Calculated properties

compound, space group, method, resistivity times mean free path along worst axis [×10⁻¹⁶ Ω m²]
Hf3Mn2Pt intermetallic, P4/mmm, DFT-r2SCAN, 24.2
zirconium tantalum selenide ZrTa2Se6, C2/m, r²SCAN+rVV10, 149